tetragonal RhRu$_{4}$Y$_{5}$ (P4/mmm) / DFT (r2SCAN) / formation enthalpy -0.4 eV per atom
trigonal NiSbAsO$_{6}$ (P$\bar{3}$1c) / r2SCAN+U / formation enthalpy -1.5 eV per atom
orthorhombic Sb$_{2}$Te$_{2}$Se (Pnma) / r2SCAN+rVV10 / formation enthalpy -0.1 eV per atom
ZrCrB2 (Amm2) / DFT (r2SCAN) / formation enthalpy -0.5 eV per atom
orthorhombic Au$_{2}$EuCaGe$_{2}$ (Imm2) / DFT (r2SCAN) / formation enthalpy -0.8 eV per atom
orthorhombic Ga$_{4}$NiCa (Cmcm) / DFT (r2SCAN) / formation enthalpy -0.4 eV per atom
Lu2S3 (Pnma) / DFT (r2SCAN) / formation enthalpy -2.3 eV per atom
Pt₂TmSi₂ (I4/mmm, tetragonal) / DFT (r2SCAN) / formation enthalpy -1.1 eV per atom
BaSrCeZrO6 (P-1) / DFT (r2SCAN) / formation enthalpy -3.5 eV per atom
triclinic C$_{19}$H$_{16}$FN$_{3}$O (P$\bar{1}$) / r2SCAN+rVV10 / formation enthalpy -0.1 eV per atom
tetragonal BiSr$_{2}$Cs$_{2}$As (P4mm) / r2SCAN+rVV10 / formation enthalpy -1.0 eV per atom
monoclinic RuSc$_{5}$ (C2/m) / DFT (r2SCAN) / formation enthalpy -0.2 eV per atom
tetragonal La$_{2}$SeF$_{4}$ (P4$_{2}$/mnm) / DFT (r2SCAN) / formation enthalpy -4.0 eV per atom
Cs2TlRhBr6 (Fm-3m) / r2SCAN+rVV10 / formation enthalpy -1.3 eV per atom
orthorhombic Rh$_{2}$Co$_{3}$ (Immm) / DFT (r2SCAN) / formation enthalpy 0.0 eV per atom
Np2Pt2In (P4/mbm) / DFT (r2SCAN) / formation enthalpy -1.0 eV per atom
triclinic GaPtF$_{6}$ (P$\bar{1}$) / DFT (r2SCAN) / formation enthalpy -2.1 eV per atom
cubic PtCo$_{3}$N (Pm$\bar{3}$m) / DFT (r2SCAN) / formation enthalpy 0.0 eV per atom
orthorhombic Zn$_{5}$ScLa$_{6}$ (Cmmm) / DFT (r2SCAN) / formation enthalpy -0.2 eV per atom
orthorhombic Bi$_{3}$Sr$_{2}$ (Pnna) / r2SCAN+rVV10 / formation enthalpy -0.9 eV per atom
orthorhombic La$_{5}$GeBi$_{2}$ (Pnma) / r2SCAN+rVV10 / formation enthalpy -1.0 eV per atom
monoclinic Mo$_{2}$W$_{3}$Nb$_{2}$ (C2/m) / DFT (r2SCAN) / formation enthalpy -0.1 eV per atom
Ti3PdPt2In2Al (Amm2) / DFT (r2SCAN) / formation enthalpy -0.7 eV per atom
tetragonal PdRh$_{4}$La$_{2}$Sb$_{3}$ (P$\bar{4}$m2) / DFT (r2SCAN) / formation enthalpy -0.9 eV per atom